Computed values

rhombohedral Cu3NbTe3S (R3m)
functional: DFT-r2SCAN
lattice thermal conductivity κ_a at 300 K from r2SCAN BTE calculations: 5.51 W/(m·K)
κ_lat,b (300 K, BTE, r2SCAN): 5.51 W/(m·K)
lattice contribution to the c-axis thermal conductivity at 300 K from Boltzmann transport theory at the r2SCAN level: 5.48 W/(m·K)
phonon mean free path at which the normalized cumulative κ_L reaches 0.5 (BTE with r2SCAN, T = 300 K): 81.4 nm
direction-averaged phonon thermal conductivity of the isotopically pure crystal at 300 K from the Boltzmann transport equation with r2SCAN: 5.63 W/(m·K)
r2SCAN BTE 4ph share of heat-carrying phonon scattering at T = 300 K: 10.3 %

monoclinic copper indium gallium selenide (Cu3In2GaSe6) (C2)
functional: r²SCAN+rVV10
lattice thermal conductivity κ_a at 300 K from r2SCAN BTE calculations: 5.60 W/(m·K)
κ_lat,b (300 K, BTE, r2SCAN): 5.82 W/(m·K)
lattice contribution to the c-axis thermal conductivity at 300 K from Boltzmann transport theory at the r2SCAN level: 6.08 W/(m·K)
phonon mean free path at which the normalized cumulative κ_L reaches 0.5 (BTE with r2SCAN, T = 300 K): 212.7 nm
direction-averaged phonon thermal conductivity of the isotopically pure crystal at 300 K from the Boltzmann transport equation with r2SCAN: 5.84 W/(m·K)
r2SCAN BTE 4ph share of heat-carrying phonon scattering at T = 300 K: 16.1 %

orthorhombic samarium scandium selenide (SmScSe3) (Cmcm)
functional: DFT-r2SCAN
lattice thermal conductivity κ_a at 300 K from r2SCAN BTE calculations: 3.57 W/(m·K)
κ_lat,b (300 K, BTE, r2SCAN): 1.71 W/(m·K)
lattice contribution to the c-axis thermal conductivity at 300 K from Boltzmann transport theory at the r2SCAN level: 2.12 W/(m·K)
phonon mean free path at which the normalized cumulative κ_L reaches 0.5 (BTE with r2SCAN, T = 300 K): 8.4 nm
direction-averaged phonon thermal conductivity of the isotopically pure crystal at 300 K from the Boltzmann transport equation with r2SCAN: 2.52 W/(m·K)
r2SCAN BTE 4ph share of heat-carrying phonon scattering at T = 300 K: 10.0 %

Ag2InGaS4 (I-4)
functional: DFT-r2SCAN
lattice thermal conductivity κ_a at 300 K from r2SCAN BTE calculations: 0.86 W/(m·K)
κ_lat,b (300 K, BTE, r2SCAN): 0.86 W/(m·K)
lattice contribution to the c-axis thermal conductivity at 300 K from Boltzmann transport theory at the r2SCAN level: 0.76 W/(m·K)
phonon mean free path at which the normalized cumulative κ_L reaches 0.5 (BTE with r2SCAN, T = 300 K): 16.1 nm
direction-averaged phonon thermal conductivity of the isotopically pure crystal at 300 K from the Boltzmann transport equation with r2SCAN: 0.83 W/(m·K)
r2SCAN BTE 4ph share of heat-carrying phonon scattering at T = 300 K: 33.6 %

monoclinic Na2MgGeO4 (Pc)
functional: DFT-r2SCAN
lattice thermal conductivity κ_a at 300 K from r2SCAN BTE calculations: 7.10 W/(m·K)
κ_lat,b (300 K, BTE, r2SCAN): 6.23 W/(m·K)
lattice contribution to the c-axis thermal conductivity at 300 K from Boltzmann transport theory at the r2SCAN level: 8.27 W/(m·K)
phonon mean free path at which the normalized cumulative κ_L reaches 0.5 (BTE with r2SCAN, T = 300 K): 52.7 nm
direction-averaged phonon thermal conductivity of the isotopically pure crystal at 300 K from the Boltzmann transport equation with r2SCAN: 7.50 W/(m·K)
r2SCAN BTE 4ph share of heat-carrying phonon scattering at T = 300 K: 7.8 %

Zn2Ga2O5 (R3m)
functional: DFT-r2SCAN
lattice thermal conductivity κ_a at 300 K from r2SCAN BTE calculations: 10.80 W/(m·K)
κ_lat,b (300 K, BTE, r2SCAN): 10.80 W/(m·K)
lattice contribution to the c-axis thermal conductivity at 300 K from Boltzmann transport theory at the r2SCAN level: 9.18 W/(m·K)
phonon mean free path at which the normalized cumulative κ_L reaches 0.5 (BTE with r2SCAN, T = 300 K): 26.4 nm
direction-averaged phonon thermal conductivity of the isotopically pure crystal at 300 K from the Boltzmann transport equation with r2SCAN: 10.48 W/(m·K)
r2SCAN BTE 4ph share of heat-carrying phonon scattering at T = 300 K: 7.0 %

monoclinic cesium iron oxide (Cs3FeO3) (P21/c)
functional: DFT-r2SCAN
remark: without scattering by spins
lattice thermal conductivity κ_a at 300 K from r2SCAN BTE calculations: 0.48 W/(m·K)
κ_lat,b (300 K, BTE, r2SCAN): 0.45 W/(m·K)
lattice contribution to the c-axis thermal conductivity at 300 K from Boltzmann transport theory at the r2SCAN level: 0.54 W/(m·K)
direction-averaged phonon thermal conductivity of the isotopically pure crystal at 300 K from the Boltzmann transport equation with r2SCAN: 0.50 W/(m·K)
r2SCAN Boltzmann-transport lattice thermal conductivity κ_l along the best-conducting direction at 300 K: 0.61 W/(m·K)

orthorhombic gadolinium hafnium oxide (Gd2HfO5) (Cmcm)
functional: DFT-r2SCAN
remark: without scattering by spins
lattice thermal conductivity κ_a at 300 K from r2SCAN BTE calculations: 9.74 W/(m·K)
κ_lat,b (300 K, BTE, r2SCAN): 6.55 W/(m·K)
lattice contribution to the c-axis thermal conductivity at 300 K from Boltzmann transport theory at the r2SCAN level: 11.17 W/(m·K)
direction-averaged phonon thermal conductivity of the isotopically pure crystal at 300 K from the Boltzmann transport equation with r2SCAN: 9.19 W/(m·K)
r2SCAN Boltzmann-transport lattice thermal conductivity κ_l along the best-conducting direction at 300 K: 11.17 W/(m·K)

tetragonal NbBO4 (I41/amd)
functional: DFT-r2SCAN
lattice thermal conductivity κ_a at 300 K from r2SCAN BTE calculations: 34.53 W/(m·K)
κ_lat,b (300 K, BTE, r2SCAN): 34.53 W/(m·K)
lattice contribution to the c-axis thermal conductivity at 300 K from Boltzmann transport theory at the r2SCAN level: 46.15 W/(m·K)
phonon mean free path at which the normalized cumulative κ_L reaches 0.5 (BTE with r2SCAN, T = 300 K): 109.0 nm
direction-averaged phonon thermal conductivity of the isotopically pure crystal at 300 K from the Boltzmann transport equation with r2SCAN: 38.58 W/(m·K)
r2SCAN BTE 4ph share of heat-carrying phonon scattering at T = 300 K: 2.4 %

Sr-åkermanite (strontium magnesium disilicate) (P-421m)
functional: r²SCAN+rVV10
lattice thermal conductivity κ_a at 300 K from r2SCAN BTE calculations: 3.49 W/(m·K)
κ_lat,b (300 K, BTE, r2SCAN): 3.49 W/(m·K)
lattice contribution to the c-axis thermal conductivity at 300 K from Boltzmann transport theory at the r2SCAN level: 2.55 W/(m·K)
phonon mean free path at which the normalized cumulative κ_L reaches 0.5 (BTE with r2SCAN, T = 300 K): 34.3 nm
direction-averaged phonon thermal conductivity of the isotopically pure crystal at 300 K from the Boltzmann transport equation with r2SCAN: 3.20 W/(m·K)
r2SCAN BTE 4ph share of heat-carrying phonon scattering at T = 300 K: 9.0 %

rhombohedral CdZnTeS (R3m)
functional: DFT-r2SCAN
lattice thermal conductivity κ_a at 300 K from r2SCAN BTE calculations: 11.22 W/(m·K)
κ_lat,b (300 K, BTE, r2SCAN): 11.22 W/(m·K)
lattice contribution to the c-axis thermal conductivity at 300 K from Boltzmann transport theory at the r2SCAN level: 8.34 W/(m·K)
phonon mean free path at which the normalized cumulative κ_L reaches 0.5 (BTE with r2SCAN, T = 300 K): 139.7 nm
direction-averaged phonon thermal conductivity of the isotopically pure crystal at 300 K from the Boltzmann transport equation with r2SCAN: 10.64 W/(m·K)
r2SCAN BTE 4ph share of heat-carrying phonon scattering at T = 300 K: 21.4 %

orthorhombic barium manganese selenide (Ba2MnSe3) (Pnma)
functional: r²SCAN+rVV10
remark: without scattering by spins
lattice thermal conductivity κ_a at 300 K from r2SCAN BTE calculations: 1.61 W/(m·K)
κ_lat,b (300 K, BTE, r2SCAN): 2.64 W/(m·K)
lattice contribution to the c-axis thermal conductivity at 300 K from Boltzmann transport theory at the r2SCAN level: 1.39 W/(m·K)
direction-averaged phonon thermal conductivity of the isotopically pure crystal at 300 K from the Boltzmann transport equation with r2SCAN: 1.91 W/(m·K)
r2SCAN Boltzmann-transport lattice thermal conductivity κ_l along the best-conducting direction at 300 K: 2.64 W/(m·K)

triclinic CdGe2O5 (P-1)
functional: DFT-r2SCAN
lattice thermal conductivity κ_a at 300 K from r2SCAN BTE calculations: 3.95 W/(m·K)
κ_lat,b (300 K, BTE, r2SCAN): 3.57 W/(m·K)
lattice contribution to the c-axis thermal conductivity at 300 K from Boltzmann transport theory at the r2SCAN level: 3.98 W/(m·K)
phonon mean free path at which the normalized cumulative κ_L reaches 0.5 (BTE with r2SCAN, T = 300 K): 17.4 nm
direction-averaged phonon thermal conductivity of the isotopically pure crystal at 300 K from the Boltzmann transport equation with r2SCAN: 4.01 W/(m·K)
r2SCAN BTE 4ph share of heat-carrying phonon scattering at T = 300 K: 12.1 %

alpha-arsenic tritelluride
functional: r²SCAN+rVV10
lattice thermal conductivity κ_a at 300 K from r2SCAN BTE calculations: 0.57 W/(m·K)
κ_lat,b (300 K, BTE, r2SCAN): 2.12 W/(m·K)
lattice contribution to the c-axis thermal conductivity at 300 K from Boltzmann transport theory at the r2SCAN level: 0.93 W/(m·K)
phonon mean free path at which the normalized cumulative κ_L reaches 0.5 (BTE with r2SCAN, T = 300 K): 9.5 nm
direction-averaged phonon thermal conductivity of the isotopically pure crystal at 300 K from the Boltzmann transport equation with r2SCAN: 1.21 W/(m·K)
r2SCAN BTE 4ph share of heat-carrying phonon scattering at T = 300 K: 10.2 %
observed: thermal conductivity 0.025 W/(cm K), or 2.5 W/(m K) (300 K, lattice part), thermal conductivity 2.5 W/(m K) (298 K)

zircon-type dysprosium arsenate
functional: DFT-r2SCAN
lattice thermal conductivity κ_a at 300 K from r2SCAN BTE calculations: 10.14 W/(m·K)
κ_lat,b (300 K, BTE, r2SCAN): 10.14 W/(m·K)
lattice contribution to the c-axis thermal conductivity at 300 K from Boltzmann transport theory at the r2SCAN level: 12.97 W/(m·K)
phonon mean free path at which the normalized cumulative κ_L reaches 0.5 (BTE with r2SCAN, T = 300 K): 52.1 nm
direction-averaged phonon thermal conductivity of the isotopically pure crystal at 300 K from the Boltzmann transport equation with r2SCAN: 11.11 W/(m·K)
r2SCAN BTE 4ph share of heat-carrying phonon scattering at T = 300 K: 5.0 %

rhombohedral ZnAlSbTe (R3m)
functional: r²SCAN+rVV10
lattice thermal conductivity κ_a at 300 K from r2SCAN BTE calculations: 16.90 W/(m·K)
κ_lat,b (300 K, BTE, r2SCAN): 16.90 W/(m·K)
lattice contribution to the c-axis thermal conductivity at 300 K from Boltzmann transport theory at the r2SCAN level: 15.71 W/(m·K)
phonon mean free path at which the normalized cumulative κ_L reaches 0.5 (BTE with r2SCAN, T = 300 K): 100.5 nm
direction-averaged phonon thermal conductivity of the isotopically pure crystal at 300 K from the Boltzmann transport equation with r2SCAN: 17.10 W/(m·K)
r2SCAN BTE 4ph share of heat-carrying phonon scattering at T = 300 K: 15.8 %

orthorhombic sodium aluminum phosphide (Na3AlP2) (Ibam)
functional: DFT-r2SCAN
lattice thermal conductivity κ_a at 300 K from r2SCAN BTE calculations: 1.34 W/(m·K)
κ_lat,b (300 K, BTE, r2SCAN): 1.44 W/(m·K)
lattice contribution to the c-axis thermal conductivity at 300 K from Boltzmann transport theory at the r2SCAN level: 1.97 W/(m·K)
phonon mean free path at which the normalized cumulative κ_L reaches 0.5 (BTE with r2SCAN, T = 300 K): 4.3 nm
direction-averaged phonon thermal conductivity of the isotopically pure crystal at 300 K from the Boltzmann transport equation with r2SCAN: 1.58 W/(m·K)
r2SCAN BTE 4ph share of heat-carrying phonon scattering at T = 300 K: 17.9 %

monoclinic lanthanum tin telluride (La2SnTe) (C2/c)
functional: r²SCAN+rVV10
remark: without scattering by electrons; metallic, and in good metals electrons carry most of the heat; the lattice part leaves out scattering by electrons, so may be too high
lattice thermal conductivity κ_a at 300 K from r2SCAN BTE calculations: 16.86 W/(m·K)
κ_lat,b (300 K, BTE, r2SCAN): 14.61 W/(m·K)
lattice contribution to the c-axis thermal conductivity at 300 K from Boltzmann transport theory at the r2SCAN level: 17.07 W/(m·K)
direction-averaged phonon thermal conductivity of the isotopically pure crystal at 300 K from the Boltzmann transport equation with r2SCAN: 16.74 W/(m·K)
r2SCAN Boltzmann-transport lattice thermal conductivity κ_l along the best-conducting direction at 300 K: 17.11 W/(m·K)

GeO (P212121)
functional: DFT-r2SCAN
lattice thermal conductivity κ_a at 300 K from r2SCAN BTE calculations: 2.73 W/(m·K)
κ_lat,b (300 K, BTE, r2SCAN): 2.59 W/(m·K)
lattice contribution to the c-axis thermal conductivity at 300 K from Boltzmann transport theory at the r2SCAN level: 2.60 W/(m·K)
phonon mean free path at which the normalized cumulative κ_L reaches 0.5 (BTE with r2SCAN, T = 300 K): 18.3 nm
direction-averaged phonon thermal conductivity of the isotopically pure crystal at 300 K from the Boltzmann transport equation with r2SCAN: 2.68 W/(m·K)
r2SCAN BTE 4ph share of heat-carrying phonon scattering at T = 300 K: 5.9 %

hexagonal calcium gallium nitride (Ca3GaN3) (P63/m)
functional: DFT-r2SCAN
lattice thermal conductivity κ_a at 300 K from r2SCAN BTE calculations: 6.92 W/(m·K)
κ_lat,b (300 K, BTE, r2SCAN): 6.92 W/(m·K)
lattice contribution to the c-axis thermal conductivity at 300 K from Boltzmann transport theory at the r2SCAN level: 8.84 W/(m·K)
phonon mean free path at which the normalized cumulative κ_L reaches 0.5 (BTE with r2SCAN, T = 300 K): 50.7 nm
direction-averaged phonon thermal conductivity of the isotopically pure crystal at 300 K from the Boltzmann transport equation with r2SCAN: 7.65 W/(m·K)
r2SCAN BTE 4ph share of heat-carrying phonon scattering at T = 300 K: 3.4 %

tetragonal In2SbAs (I-42d)
functional: r²SCAN+rVV10
remark: without scattering by electrons
lattice thermal conductivity κ_a at 300 K from r2SCAN BTE calculations: 12.75 W/(m·K)
κ_lat,b (300 K, BTE, r2SCAN): 12.75 W/(m·K)
lattice contribution to the c-axis thermal conductivity at 300 K from Boltzmann transport theory at the r2SCAN level: 12.14 W/(m·K)
direction-averaged phonon thermal conductivity of the isotopically pure crystal at 300 K from the Boltzmann transport equation with r2SCAN: 12.57 W/(m·K)
r2SCAN Boltzmann-transport lattice thermal conductivity κ_l along the best-conducting direction at 300 K: 12.75 W/(m·K)

ilmenite-type NaNbO3 (R-3)
functional: r²SCAN+rVV10
lattice thermal conductivity κ_a at 300 K from r2SCAN BTE calculations: 6.76 W/(m·K)
κ_lat,b (300 K, BTE, r2SCAN): 6.76 W/(m·K)
lattice contribution to the c-axis thermal conductivity at 300 K from Boltzmann transport theory at the r2SCAN level: 3.32 W/(m·K)
phonon mean free path at which the normalized cumulative κ_L reaches 0.5 (BTE with r2SCAN, T = 300 K): 26.3 nm
direction-averaged phonon thermal conductivity of the isotopically pure crystal at 300 K from the Boltzmann transport equation with r2SCAN: 5.62 W/(m·K)
r2SCAN BTE 4ph share of heat-carrying phonon scattering at T = 300 K: 6.8 %

tetragonal silver zinc aluminum selenide (AgZn2AlSe4) (I-42m)
functional: r²SCAN+rVV10
lattice thermal conductivity κ_a at 300 K from r2SCAN BTE calculations: 3.14 W/(m·K)
κ_lat,b (300 K, BTE, r2SCAN): 3.14 W/(m·K)
lattice contribution to the c-axis thermal conductivity at 300 K from Boltzmann transport theory at the r2SCAN level: 2.70 W/(m·K)
phonon mean free path at which the normalized cumulative κ_L reaches 0.5 (BTE with r2SCAN, T = 300 K): 52.9 nm
direction-averaged phonon thermal conductivity of the isotopically pure crystal at 300 K from the Boltzmann transport equation with r2SCAN: 3.03 W/(m·K)
r2SCAN BTE 4ph share of heat-carrying phonon scattering at T = 300 K: 24.7 %

Cu2SiSe3 (Cc)
functional: DFT-r2SCAN
lattice thermal conductivity κ_a at 300 K from r2SCAN BTE calculations: 3.56 W/(m·K)
κ_lat,b (300 K, BTE, r2SCAN): 3.61 W/(m·K)
lattice contribution to the c-axis thermal conductivity at 300 K from Boltzmann transport theory at the r2SCAN level: 3.79 W/(m·K)
phonon mean free path at which the normalized cumulative κ_L reaches 0.5 (BTE with r2SCAN, T = 300 K): 139.5 nm
direction-averaged phonon thermal conductivity of the isotopically pure crystal at 300 K from the Boltzmann transport equation with r2SCAN: 3.63 W/(m·K)
r2SCAN BTE 4ph share of heat-carrying phonon scattering at T = 300 K: 13.5 %

chalcopyrite cadmium germanium phosphide (I-42d)
functional: r²SCAN+rVV10
lattice thermal conductivity κ_a at 300 K from r2SCAN BTE calculations: 14.13 W/(m·K)
κ_lat,b (300 K, BTE, r2SCAN): 14.13 W/(m·K)
lattice contribution to the c-axis thermal conductivity at 300 K from Boltzmann transport theory at the r2SCAN level: 13.70 W/(m·K)
phonon mean free path at which the normalized cumulative κ_L reaches 0.5 (BTE with r2SCAN, T = 300 K): 316.2 nm
direction-averaged phonon thermal conductivity of the isotopically pure crystal at 300 K from the Boltzmann transport equation with r2SCAN: 14.51 W/(m·K)
r2SCAN BTE 4ph share of heat-carrying phonon scattering at T = 300 K: 13.0 %
observed: thermal conductivity 11 W/(m K) (298 K), thermal conductivity 0.11 W/(cm K) (polycrystal, 298.2 K, n-type, stoichiometric)

monoclinic SrMg3GeN4 (Cm)
functional: DFT-r2SCAN
lattice thermal conductivity κ_a at 300 K from r2SCAN BTE calculations: 7.37 W/(m·K)
κ_lat,b (300 K, BTE, r2SCAN): 12.98 W/(m·K)
lattice contribution to the c-axis thermal conductivity at 300 K from Boltzmann transport theory at the r2SCAN level: 6.35 W/(m·K)
phonon mean free path at which the normalized cumulative κ_L reaches 0.5 (BTE with r2SCAN, T = 300 K): 44.9 nm
direction-averaged phonon thermal conductivity of the isotopically pure crystal at 300 K from the Boltzmann transport equation with r2SCAN: 8.94 W/(m·K)
r2SCAN BTE 4ph share of heat-carrying phonon scattering at T = 300 K: 5.0 %

tetragonal hafnium titanium oxide (Hf2TiO6) (P42/mnm)
functional: DFT-r2SCAN
lattice thermal conductivity κ_a at 300 K from r2SCAN BTE calculations: 7.17 W/(m·K)
κ_lat,b (300 K, BTE, r2SCAN): 7.17 W/(m·K)
lattice contribution to the c-axis thermal conductivity at 300 K from Boltzmann transport theory at the r2SCAN level: 8.36 W/(m·K)
phonon mean free path at which the normalized cumulative κ_L reaches 0.5 (BTE with r2SCAN, T = 300 K): 21.7 nm
direction-averaged phonon thermal conductivity of the isotopically pure crystal at 300 K from the Boltzmann transport equation with r2SCAN: 7.62 W/(m·K)
r2SCAN BTE 4ph share of heat-carrying phonon scattering at T = 300 K: 10.1 %

Ga4SnSb2Se (I-42m)
functional: r²SCAN+rVV10
lattice thermal conductivity κ_a at 300 K from r2SCAN BTE calculations: 11.67 W/(m·K)
κ_lat,b (300 K, BTE, r2SCAN): 11.67 W/(m·K)
lattice contribution to the c-axis thermal conductivity at 300 K from Boltzmann transport theory at the r2SCAN level: 9.67 W/(m·K)
phonon mean free path at which the normalized cumulative κ_L reaches 0.5 (BTE with r2SCAN, T = 300 K): 153.6 nm
direction-averaged phonon thermal conductivity of the isotopically pure crystal at 300 K from the Boltzmann transport equation with r2SCAN: 11.20 W/(m·K)
r2SCAN BTE 4ph share of heat-carrying phonon scattering at T = 300 K: 13.0 %

tetragonal calcium beryllium tin arsenide (CaBeSn2As4) (I-4)
functional: r²SCAN+rVV10
lattice thermal conductivity κ_a at 300 K from r2SCAN BTE calculations: 2.21 W/(m·K)
κ_lat,b (300 K, BTE, r2SCAN): 2.21 W/(m·K)
lattice contribution to the c-axis thermal conductivity at 300 K from Boltzmann transport theory at the r2SCAN level: 1.66 W/(m·K)
phonon mean free path at which the normalized cumulative κ_L reaches 0.5 (BTE with r2SCAN, T = 300 K): 11.6 nm
direction-averaged phonon thermal conductivity of the isotopically pure crystal at 300 K from the Boltzmann transport equation with r2SCAN: 2.04 W/(m·K)
r2SCAN BTE 4ph share of heat-carrying phonon scattering at T = 300 K: 11.1 %

tetragonal Sr2Ca2As2O (I4/mmm)
functional: r²SCAN+rVV10
lattice thermal conductivity κ_a at 300 K from r2SCAN BTE calculations: 4.70 W/(m·K)
κ_lat,b (300 K, BTE, r2SCAN): 4.70 W/(m·K)
lattice contribution to the c-axis thermal conductivity at 300 K from Boltzmann transport theory at the r2SCAN level: 3.34 W/(m·K)
phonon mean free path at which the normalized cumulative κ_L reaches 0.5 (BTE with r2SCAN, T = 300 K): 28.3 nm
direction-averaged phonon thermal conductivity of the isotopically pure crystal at 300 K from the Boltzmann transport equation with r2SCAN: 4.28 W/(m·K)
r2SCAN BTE 4ph share of heat-carrying phonon scattering at T = 300 K: 11.5 %

corundum-type Mg4Ta2O9 (P-3c1)
functional: r²SCAN+rVV10
lattice thermal conductivity κ_a at 300 K from r2SCAN BTE calculations: 8.19 W/(m·K)
κ_lat,b (300 K, BTE, r2SCAN): 8.19 W/(m·K)
lattice contribution to the c-axis thermal conductivity at 300 K from Boltzmann transport theory at the r2SCAN level: 9.19 W/(m·K)
phonon mean free path at which the normalized cumulative κ_L reaches 0.5 (BTE with r2SCAN, T = 300 K): 79.1 nm
direction-averaged phonon thermal conductivity of the isotopically pure crystal at 300 K from the Boltzmann transport equation with r2SCAN: 8.60 W/(m·K)
r2SCAN BTE 4ph share of heat-carrying phonon scattering at T = 300 K: 3.5 %

hexagonal lithium peroxide
functional: DFT-r2SCAN
lattice thermal conductivity κ_a at 300 K from r2SCAN BTE calculations: 7.28 W/(m·K)
κ_lat,b (300 K, BTE, r2SCAN): 7.28 W/(m·K)
lattice contribution to the c-axis thermal conductivity at 300 K from Boltzmann transport theory at the r2SCAN level: 5.70 W/(m·K)
phonon mean free path at which the normalized cumulative κ_L reaches 0.5 (BTE with r2SCAN, T = 300 K): 6.4 nm
direction-averaged phonon thermal conductivity of the isotopically pure crystal at 300 K from the Boltzmann transport equation with r2SCAN: 6.83 W/(m·K)
r2SCAN BTE 4ph share of heat-carrying phonon scattering at T = 300 K: 18.2 %